Calculated properties

When Ni4MnCu3 (space group Fmm2) is calculated with DFT (r2SCAN) (remark: doubtful: the cell and its end members may not have kept one structure), the energy of mixing from NiCu and NiMn in the Pmmn structure is -130.8 meV/atom.